{"formula": "triclinic C6H5ClN2", "sg": "P-1", "case": "at 2 GPa", "xc": "r2SCAN+D3(BJ)", "computed band gap [eV]": 2.72}
{"formula": "PbB2S4", "sg": "I422", "case": "on the lattice of PbB2Se4", "xc": "DFT-r2SCAN", "mh* (harmonic average over directions) [m0]": 0.562}
{"formula": "monoclinic In6N2P3Sb", "sg": "Pm", "xc": "DFT-HSE06", "average DOS within approximately ±0.4 eV of the Fermi level [states/eV per atom]": 0.064}
{"formula": "monoclinic InAl3STe5", "sg": "Cm", "case": "at 3 GPa", "xc": "r2SCAN+rVV10", "average volume per atom [Å^3/atom]": 27.3}